First-principles data

- InGaZnO4 (amorphous, quench rate = 3 K/ps), O atom (bonded to 1 Ga and 3 Zn; 2.99 Å from the defect) at an O vacancy holding one H (charge -1; as H on metal; the missing O was bonded to 2 In and 1 Zn; nearest metals In at 1.8 Å, In at 1.8 Å, Zn at 2.0 Å, Ga at 3.0 Å and Ga at 3.4 Å): HSE06 on r2SCAN geometries (remark: such values missed their lab check; a learned potential made the glass; metals trap two of the electrons, and in HSE06 such forms are almost never as stable as charge +1) electric quadrupole coupling constant C_Q of the O-17 nucleus 3.17 MHz